Calculated properties

MgMn2Cl6 (C2/m, no. 12), double counting: following, kelvin: 600; PBEsol+DMFT at 600 K; mean persistent Mn moment (DMFT) 4.9 μB